Simulation summary

Formula; Case; Theory; Remark; Result
gaseous MoCl2(NCMe)2; name: bis(acetonitrile)dichloromolybdenum; B2GP-PLYP-D3(BJ)//ωB97X-D3(BJ); "not checked against measurements; a ground state's spin is unsure; the ion is at best metastable"; "adiabatic electron affinity 0.45 eV; anion vertical detachment energy 0.52 eV"
an interstitial H2 molecule in amorphous In-Ga-Zn oxide (In:Ga:Zn = 2:1:1); -; HSE06 (relaxed in HSE06); "a learned potential made the glass; not checked against measurements"; "standard deviation over sites beside voids of the lowest single-hop barrier (charge 0, from H2 to one H on metal and a hydroxyl) 0.18 eV; standard deviation over sites beside voids of the lowest single-hop barrier (charge 0, H2 moves to another place) 0.32 eV"